1. Ta3WVC5 (Imm2, #44): DFT-PBEsol average volume per atom 10.4 Å³ per atom